With DFT (PBEsol), we obtain for a single Cu adatom on Ru(0001) with Ge in a quarter of its top layer (remark: not checked against measurements; the added element's arrangement is assumed) a hopping diffusion barrier in the easiest direction of 0.249 eV.
Calculations on one Al adatom on pristine θ-TaN(0001) with Ta termination with rev-vdW-DF2 (remark: the same calculation in r2SCAN+rVV10 missed its lab check on barriers) yield a hopping diffusion barrier in the easiest direction of 0.173 eV.
Calculations on an individual Rh ad-atom on Rh(111) whose topmost layer has one in four atoms replaced by Bi with r²SCAN+rVV10 (remark: not checked against measurements; the slab's magnetism may be an artefact; the added element's arrangement is assumed) yield a hopping diffusion barrier in the easiest direction of 0.562 eV and a barrier for exchange with a surface atom of 0.604 eV.
Calculations on a single Cu adatom on Ta(110) with Ti in a quarter of its top layer with r²SCAN+rVV10 (remark: not checked against measurements; the slab's magnetism may be an artefact; the added element's arrangement is assumed) yield a hopping diffusion barrier in the easiest direction of 0.393 eV.
Calculations on an individual Ir ad-atom on Ir(111) whose topmost layer has one in four atoms replaced by Ge with DFT (PBEsol) (remark: not checked against measurements; the adatom is metastable, as it's lower once it enters or rearranges the surface; the adatom is partly embedded, or the surface buckles under it; the added element's arrangement is assumed) yield a hopping diffusion barrier in the easiest direction of 0.505 eV and a barrier for exchange with a surface atom of 0.188 eV.
With DFT (PBEsol), we obtain for a N monomer on Cu(110) (remark: the same calculation in r2SCAN+rVV10 missed its lab check on barriers) a hopping diffusion barrier in the easiest direction of 0.368 eV and a hopping diffusion barrier in the second easiest direction of 0.954 eV.
Calculations on an isolated Ni adatom on the bare AlN(10-10) surface with HSE06//r²SCAN+rVV10 (remark: the same calculation in r2SCAN+rVV10 missed its lab check on barriers; assumes that the spin changes freely along the path; functionals disagree on its spin) yield a hopping diffusion barrier in the easiest direction of 0.301 eV and a hopping diffusion barrier in the second easiest direction of 1.332 eV.
With r²SCAN+rVV10, we obtain for an individual Mo ad-atom on Mo(110) whose topmost layer has one in four atoms replaced by Ge (remark: not checked against measurements; the added element's arrangement is assumed) a hopping diffusion barrier in the easiest direction of 0.854 eV and a barrier for exchange with a surface atom of 0.544 eV.
Calculations on a single Cu adatom on 1 ML pseudomorphic Mo/W(110) with RPBE (remark: not checked against measurements; the added element's arrangement is assumed) yield a hopping diffusion barrier in the easiest direction of 0.197 eV.
Calculations on a single Co adatom on Si(111), with one Cl on each top Si atom with DFT (PBEsol) (remark: the same calculation in r2SCAN+rVV10 missed its lab check on barriers; the adatom is metastable, as it's lower once it enters or rearranges the surface; it may sink or react before it hops; it lies within the top layers, so is no ordinary adatom) yield a hopping diffusion barrier in the easiest direction of 1.022 eV.
Calculations on a single silver adatom on the (111) surface of TiN with a full monolayer of oxygen where the next nitrogen layer would be with RPBE (remark: the same calculation in r2SCAN+rVV10 missed its lab check on barriers; an idealized termination) yield a hopping diffusion barrier in the easiest direction of 0.031 eV.
With rev-vdW-DF2, we obtain for a single Si adatom on bare NiSi(010), in the setting Pnma, whose b is the shortest axis (remark: the same calculation in r2SCAN+rVV10 missed its lab check on barriers; the thin slab distorts; the surface is metastable, as it has a lower form) a hopping diffusion barrier in the easiest direction of 0.939 eV and a hopping diffusion barrier in the second easiest direction of 1.099 eV.
With r²SCAN+rVV10, we obtain for an isolated Ti adatom on the bare TiC(100) surface (remark: this method missed its lab check on barriers) a hopping diffusion barrier in the easiest direction of 0.446 eV.
With r²SCAN+rVV10, we obtain for a single Cu atom adsorbed on Co(0001) at a biaxial strain of −1.5% (remark: not checked against measurements) a hopping diffusion barrier in the easiest direction of 0.056 eV.
Calculations on an isolated Zn adatom on the bare GaN(10-10) surface with r²SCAN+rVV10 (remark: this method missed its lab check on barriers) yield a hopping diffusion barrier in the easiest direction of 0.687 eV and a hopping diffusion barrier in the second easiest direction of 0.921 eV.